DFT results

We ran r2SCAN on the (1 0 0) surface of ZnBe$_{4}$Se$_{5}$ [I$\bar{4}$m2, tetragonal] and found that its surface energy is 0.51 J/m².

We ran r2SCAN+rVV10 on the (20-21) surface of NaSnN [P63mc] (remark: may be polar) and found that its surface energy is 1.01 J/m².

We ran r2SCAN on the (3 1 0) surface of ZnSc$_{2}$O$_{4}$ spinel and found that its surface energy is 1.48 J/m².

We ran r2SCAN on the (111) surface of ZrTi3 [Pmmn] and found that its surface energy is 2.09 J/m².